Computed values

At the PBEsol ΔSCF on r2SCAN+rVV10 geometries level, a Mo atom (in ClMoO2; bonded to 2 O and Cl, and to 2 O of the surface) of reacted MoO2Cl2 (split into ClMoO2 (on Ga and O) and Cl (on Ga)) on clean (010) surface of β-Ga2O3 (adsorbed at a surface density of 0.73 × 10¹⁴ per cm²) (remark: its lab check passed, but had no case like this; the surface is metastable, as it has a lower form; its calibration, in a metal, may not carry over; other products may be lower; less sure, as electrons probably drifted into a level that the hole pulls down; functionals disagree widely; less sure for a transition metal in a compound) shows a binding energy E_b of the molybdenum 3d5/2 level with respect to the vacuum level of the surface without adsorbates (calibrated to one measured line) of 237.83 eV.